First-principles data

ωB97X-D3(BJ) run on gaseous CuF(hfac)⁺, triplet, cation of: fluoro(hexafluoroacetylacetonato)copper (remark: a ground state's spin is unsure) finished: Hirshfeld charge on Cu = 0.82 e, Hirshfeld net atomic charge of the lone F substituent at the central Cu = -0.33 e, Hirshfeld charge on the hexafluoroacetylacetonato ligand = 0.51 e, Hirshfeld spin population ρ_spin(Cu) = 0.75, spin population (Hirshfeld) of the terminal fluorine attached to the central copper = 0.19, Hirshfeld spin population of the hexafluoroacetylacetonate ligand = 1.06